Simulation summary

r²SCAN+rVV10 with HSE06 band edges predicts that a P interstitial (P<sub>i</sub>) in tetragonal SnO (chemical potentials referenced to the elemental phases) (remark: an unsure finite-size correction; a lower state may be missing; not checked against measurements) has an E<sub>form</sub> (E<sub>F</sub> at midgap) of 2.35 eV and a most stable charge state with the Fermi level at midgap of -1 e.
RPBE predicts that pseudomorphic rhenium on platinum (110) (remark: the same calculation in r2SCAN+rVV10 missed its lab check on wetting; the program warned about an electronic state) has a film growth energy per atom for monolayer 2, referenced to the relaxed bulk metal of 0.02 eV and a film growth energy per atom for monolayer 3, referenced to the relaxed bulk metal of -0.24 eV.
r²SCAN ΔSCF on r²SCAN+rVV10 geometries predicts that a C atom (bonded to 2 H and 2 C; one of 2 alike) of intact adsorbed BuOH on a-HfO<sub>2</sub> functionalized with OH at 6.7 groups/nm² (at a coverage of 0.84/nm²) (remark: its lab check passed, but had no case like this; one small patch, and a learned potential made the glass) has an E<sub>B</sub>(C 1s) (adsorbate-free surface E<sub>vac</sub> = 0, calibrated to one experimental line) of 289.62 eV.
rev-vdW-DF2 predicts that the reaction MoCp(CO)2(NO)* → Mo(CO)2(NO)* + (Cp)* on Mo(110) precovered with 1.1 (Cp) per nm² (periodic surface cell of 1.75 square nanometres) (remark: this method missed its lab check on clean surfaces' barriers; DFT didn't follow the whole path) has an apparent activation energy relative to the gas-phase reactant of -3.55 eV.
r2SCAN gives phosphorus on Ni sites in the NiAl(110) / Ta-terminated WC-type TaN(0001) coincidence interface (solute coverage 1 atom per 1.51 nm², 13:20 coincidence cell, 16.1° rotation, TaN strained 1.5% and -0.6%) (remark: not checked against measurements; an idealized interface, with no sites tried inside the TaN; the host has moments that may be an artifact; the conductor would break within itself first) an energy change on moving a substitutional solute atom from bulk NiAl to the TaN fracture surface of -3.83 eV.
HSE06 gives interstitial O in amorphous In-Ga-Zn-O with an In:Ga:Zn atomic ratio of 4:1:1 (at a site where it rests at charge 0 as a peroxide ion, with O bonded to In at 2.32 Å, In at 2.35 Å, Zn at 2.49 Å, and O bonded to In at 2.24 Å, In at 2.27 Å, In at 2.62 Å) (remark: a learned potential made the glass; not checked against measurements, and a related check on crystals missed; a single hole may be bound too weakly; one site in one model; includes a lasting rearrangement of the glass) a correlation energy U including structural relaxation of -0.91 eV.
HSE06 predicts that a Sr vacancy (V<sub>Sr</sub>) in tetragonal SrTiO<sub>3</sub> in I4/mcm (charge -1, spin 1/2, about C1 symmetry, nucleus: Sr with 12 O at 2.62 to 2.87 Å, 2.72 Å from the atom with the most spin) (remark: this charge is never the stable one; some of the distortion may be the host's own) has a C<sub>Q</sub>(⁸⁷Sr) of 6.09 MHz, a η<sub>EFG</sub> of 0.35, a net unpaired spin inside the atomic Voronoi polyhedron of -0.004 electrons, a local s-channel spin population (PAW-sphere projection) of -0.001 electrons and an atomic d spin population ρ<sub>d</sub> (PAW sphere) of -0.003 electrons.
optB88-vdW//rev-vdW-DF2 gives the reaction PF2* → PF* + F* on Al/Rh-terminated RhAl(110) (remark: not checked against measurements) a reaction energy E<sub>rxn</sub>, non-interacting separate adsorbates of -0.12 eV.
r²SCAN+rVV10 predicts that ruthenium (0001) surface, bare before adsorption, with 11.9 × 10¹⁴ H atoms/cm² adsorbed (in-plane supercell area: 0.76 nm2) has a mean net atomic charge (Bader) before modification, surface Ru that gains 2 added H neighbours of -0.06 e, a mean net atomic charge (Bader) after modification, surface Ru with 2 added H neighbours of 0.14 e, a pre-modification average Ru–Ru back-bond distance (bonds that remain unbroken) at surface Ru sites that bind 2 added H of 2.656 Å and a ⟨d(Ru–Ru)⟩ of the intact back bonds after modification for surface Ru bonded to 2 of the added H atoms of 2.662 Å.
DLPNO-CCSD(T)/CBS//B3LYP-D4 plus ωB97M-V/SMD solvation gives the aqueous cleavage of the Si-N bond of Si(NH2)2F-NHSiH3 (a cluster model of silicon nitride) by NH3 (3 further explicit waters, etchant at 1 mol/L, associative path) (remark: this method missed its lab check; probably overstates the barrier, as another protonated group would leave first; ωB97M-V's Si-N barriers are far below those from measured etch rates) an overall free-energy barrier ΔG‡ (25 °C, largest climb from the reactants or any earlier minimum) of 94.7 kJ mol⁻¹ and a log10 of the Eyring rate constant per bond (s⁻¹) at 25 °C and 1 M etchant of -3.8.
r²SCAN-D4//ωB97X-D3(BJ) gives the gas-phase dissociative ionization e⁻ + Rh(MeCp)(CO) → Rh(MeCp) + CO⁺ + 2 e⁻ (remark: not checked against measurements; a ground state's spin is unsure) a thermochemical threshold E<sub>th</sub>(0 K) of 16.26 eV.
HSE06-D3(BJ)//r²SCAN+rVV10 gives the reaction Ni(py)2* + 2 Cl* → Ni vacancy + NiCl2(py)2(g) (py = pyridine) at a top Ni atom (originally bonded to 5 Cl) on (10-14) surface of NiCl<sub>2</sub> (in-plane supercell area: 1.44 nm2) (remark: not checked against measurements; a structure isn't fully relaxed; another spin state is close in energy) a desorption energy of the etching product of 2.05 eV.
r²SCAN+rVV10 gives Al-doped, O-deficient tetragonal Hf<sub>0.5</sub>Zr<sub>0.5</sub>O<sub>2</sub> (P42/nmc) with Al on 12.5% of cation sites and compensating vacancies on 3.12% of O sites (+2% biaxial strain relative to the polar phase's (001) plane, lowest-energy orientation for this phase, one Hf<sub>14</sub>Zr<sub>14</sub>Al<sub>4</sub>O<sub>62</sub> SQS cell) (remark: not checked against measurements; the tetragonal cell is distorted, and is tetragonal only on average) a smallest pseudocubic lattice constant of 4.996 Å, a middle pseudocubic lattice parameter of 5.096 Å and a maximum pseudocubic lattice parameter of 5.333 Å.
PBEsol gives Al<sub>3</sub>Sc (L12, Cu3Au structure type), Σ5 (310)[001] symmetric tilt GB, P on Sc site (area per solute atom of 1.06 nm²) (remark: not checked against measurements) a Rice-Wang change in work of separation per solute atom, solute left in its as-cleaved position (negative if embrittling) of -0.19 eV.
rev-vdW-DF2 predicts that Al(N(CH3)2)Cl2 adsorbed on Al/Ir-terminated IrAl(110) (remark: this method missed its lab check) has an adsorption energy E<sub>ads</sub> (negative = bound) of -2.57 eV and a reaction energy of formation from solid aluminum and the gases CH<sub>4</sub>, NH<sub>3</sub>, HCl and H<sub>2</sub> of -3.10 eV.
HISS + one-dimensional multiphonon theory with HSE06 coupling predicts that a pair made of B incorporated on the Si sublattice and an O vacancy (B<sub>Si</sub>–V<sub>O</sub>) in alpha-quartz SiO<sub>2</sub> (total magnetic moment 0 μB for q = +1 and 1 μB for q = 0, metastable configuration at q = +1) (remark: the carrier changes its orbital on the way; such values missed their lab check badly, and real capture can be far faster) has a direct multiphonon hole capture cross-section at 300 K, charge state 0 of 3.5e-22 cm².
LAK + Landauer transport predicts that the Σ9 (771)/(-5-57)[1-10] asymmetric tilt grain boundary in fcc Au (remark: the same calculation in r2SCAN missed its lab check; a lower structure may exist; may depend on the cell's size) has a RA product of 0.321 fΩ m², a mean reflection coefficient for electrons arriving from the (771) grain of 24.2 %, a mean reflection coefficient for electrons arriving from the (-5-57) grain of 19.8 % and a G/A (Landauer) of 0.6842 ×10¹⁵ S/m².
PBEsol gives the band of the Si-H stretch of SiH bonded to three Si (4 modes per cell) at the reacting site after the step SiHCl3(g) → SiCl3* + H* (at two bonded surface atoms (bare Si and bare Si)) on Si(110) slab with H atoms on the remaining surface sites (slab model with a cell area of 1.3 nm²) (remark: not checked against measurements; the product may have lower forms; rough, from few k-points) an infrared intensity per cell, sum of the two in-plane polarizations of 230 km/mol.
optB88-vdW//rev-vdW-DF2 predicts that the decomposition of adsorbed Ta(NH<sub>3</sub>)F<sub>2</sub> to adsorbed Ta(NH<sub>3</sub>)F and adsorbed F on the nitrogen-terminated (10-11) face of ε-TaN (remark: this method puts whole depositions too far uphill) has a reaction energy E<sub>rxn</sub>, non-interacting separate adsorbates of -0.20 eV.
HSE06 + transition-state theory with r²SCAN prefactors gives an O vacancy in amorphous In-Ga-Zn oxide (In:Ga:Zn = 3:2:1) (mean over samples) (remark: a learned potential made the glass; not checked against measurements) a log10 of the defect diffusion coefficient in cm²/s for charge state +2 at 100 °C of -19.4, a log10 of the defect diffusion coefficient in cm²/s for charge state +2 at 200 °C of -15.6, a log10 of the defect diffusion coefficient in cm²/s for charge state +2 at 300 °C of -13.0 and a log10 of the defect diffusion coefficient in cm²/s for charge state +2 at 400 °C of -11.3.
LAK on r²SCAN geometries gives an H atom (neighbours Zn at 1.81 Å (which has 3 O), In at 1.82 Å (4 O); nearest O at 2.46 and 2.70 Å) at an O vacancy holding one H (charge +1; as H on metal; the missing O was bonded to 3 In and 1 Zn; nearest metals Zn at 1.9 Å, In at 2.2 Å, In at 2.3 Å, In at 2.7 Å and Zn at 3.6 Å) in In-Ga-Zn oxide (amorphous, 1:1:2 metal atomic ratio) (remark: such values missed their lab check, which had only other elements; a learned potential made the glass; includes a lasting rearrangement of the glass; the sign means little, as η is near 1) a ²H quadrupole coupling constant C_Q of 0.039 MHz and a quadrupolar asymmetry of 0.91.
transition-state theory on rev-vdW-DF2//r²SCAN+rVV10 predicts that the reaction [C5H7O2]* + HfCl4 → Cl* + [C5H7O2]HfCl3 at a full inhibitor layer of acetylacetone (enol) (bound by Hacac + NH2* → C5H7O2* + NH3; 3.4 per nm²), less one molecule per cell, on a-Si<sub>3</sub>N<sub>4</sub> with 4.3 NH<sub>2</sub>/nm² and 4.3 NH/nm² (in-plane cell area 1.16 nm², pressure of the gas 10 Pa) (remark: not checked against measurements; an unconfirmed saddle; its edge-sharing tetrahedra may be unusually reactive; one patch of a glass that a learned potential made; the slab has a lower form; with estimated vibrations) has a log10 of the forward rate constant from the adsorbed state (s⁻¹) at 250 °C of -6.4.
transition-state theory on r²SCAN+rVV10 predicts that the reaction C5H14NSi* + H2O → SiMe3(NMe2) + OH* at a full inhibitor layer of (dimethylamino)trimethylsilane (bound by SiMe3(NMe2) → SiC5H14N* + ½ H2; 1.8 per nm²) on clean Pt(111) surface (in-plane cell area 1.67 nm², pressure of the gas 10 Pa) (remark: this method missed its lab check on layers' densities and losses) has an Arrhenius parameter E<sub>a</sub> for the rate constant from the adsorbed state at 250 °C of 1.34 eV, a log10 of the first-order pre-exponential factor for reaction of the adsorbed species in s⁻¹ at 250 °C of 11.2, a log10 of the forward rate constant from the adsorbed state (s⁻¹) at 250 °C of -1.8, a lg(k<sub>rev</sub>/s⁻¹), T = 250 °C of 6.4, an E<sub>a</sub>,des of the gaseous product at 250 °C (Arrhenius) of 1.18 eV and a log10 A (s⁻¹) for desorption of the gaseous product at 250 °C of 19.0.
LDA predicts that Y,Gd-codoped polar orthorhombic (Pca2_1) Hf<sub>0.5</sub>Zr<sub>0.5</sub>O<sub>2</sub> with Y on 3.12% and Gd on 3.12% of the cation sites and compensating vacancies on 1.56% of the O sites (fully relaxed, single Hf<sub>15</sub>Zr<sub>15</sub>YGdO<sub>63</sub> SQS) (remark: not checked against measurements) has a mean high-frequency relative permittivity of 5.26.
ωB97X-D3(BJ) predicts that gaseous IrCl2⁻ (triplet, anion of: iridium dichloride) has a Hirshfeld charge on Ir of -0.23 e, a net charge on each Cl atom from Hirshfeld population analysis of -0.39 e, an Ir Hirshfeld spin population of 1.76 and a Hirshfeld spin population per Cl atom of 0.12.
RPBE//rev-vdW-DF2 predicts that cyclo[CH<sub>2</sub>CH<sub>2</sub>CH<sub>2</sub>CH<sub>2</sub>CH<sub>2</sub>CH<sub>2</sub>CH<sub>2</sub>CH<sub>2</sub>](ads) on Cu(111) (remark: the same calculation in rev-vdW-DF2 missed its lab check) has an adsorption energy E<sub>ads</sub> (negative = bound) of 0.41 eV and a formation energy referenced to gas-phase CH<sub>4</sub> and H<sub>2</sub> of 7.20 eV.
TASK on r²SCAN geometries gives Si<sub>3</sub>Ge (space group P-4m2) with 4.17% of the Si atoms replaced by As (1.5×10²¹ cm⁻³) (ordered alloy, periodic array of neutral dopants, site beside 2 Si and 2 Ge, at the undoped r2SCAN lattice, site symmetry mm2, no spin-orbit coupling) (remark: not checked against measurements; another form is close in energy, and other methods may prefer it) a valence-band shift ΔE<sub>v</sub> relative to the undoped crystal, aligned at the host cores of -0.109 eV, a fraction of spectral weight preserved at the valence band edge of 98 %, an As share of the VB edge of 3.2 %, an energy shift of the bottom of the conduction band on doping, with the cores of the host atoms lined up of -0.097 eV, a remaining spectral weight at the bottom of the conduction band of 98 % and a CBM weight on As of 3.0 %.
B2GP-PLYP-D3(BJ)//ωB97X-D3(BJ) gives the gas-phase dissociative electron attachment e⁻ + AlHBr2 → AlBr2 + H⁻ (remark: not checked against measurements) a thermochemical threshold E<sub>th</sub>(0 K) of 2.88 eV.
PBEsol on r²SCAN+rVV10 geometries gives rutile TiO<sub>2</sub> with 1 Ti replaced by La and 1 interstitial hydrogen in a supercell of 8 formula units (most stable configuration found, cell and ions fully relaxed, P1 symmetry, ideal rutile axes (a ≤ b)) (remark: not checked against measurements; the rutile cell is partly reconstructed) a site-averaged aa component of the Ti Born effective charge tensor of 5.12 e, an average Born dynamical charge of Ti along b of 5.27 e, a mean cc component of the Born effective charge tensor of Ti of 6.37 e, a site-averaged aa component of the La Born effective charge tensor of 4.04 e, an average Born dynamical charge of La along b of 4.44 e and a mean cc component of the Born effective charge tensor of La of 5.10 e.
rev-vdW-DF2 gives PO(ads) on RuAl(100) with Al termination a Bader charge on the adsorbate (net) of -2.10 e, an adsorption-induced work function change at a coverage of one adsorbate per 1.07 nm² of 0.53 eV and a highest harmonic vibrational frequency of the adsorbate of 559 cm^-1.
r2SCAN gives a pair made of an O-on-N antisite defect and a N vacancy (O<sub>N</sub>–V<sub>N</sub>) in sinoite (Si<sub>2</sub>N<sub>2</sub>O) (lowest-energy configuration for each charge state) (remark: not checked against measurements) a relaxation volume at charge -2, Fermi level at the top of the valence band of 8.9 Å^3, a relaxation volume in charge state -2 with the Fermi level at the conduction band minimum of -12.4 Å^3, a strain derivative of the defect formation energy, dE_f/dε, for biaxial tension in the (001) plane, q = -2, E<sub>F</sub> at the VBM of -127 meV/% and a strain coefficient of the formation energy for uniaxial stress along [100], tension positive, charge state q = -2, E<sub>F</sub> = VBM of -30 meV/%.
B2GP-PLYP-D3(BJ)//ωB97X-D3(BJ) predicts that the splitting of a free FeF(CO)<sub>2</sub> molecule into neutral Fe(CO)<sub>2</sub> and F fragments (remark: not checked against measurements; the double hybrid and the other functionals disagree; a ground state's spin is unsure; spin-contaminated) has a D_0 of 4.18 eV.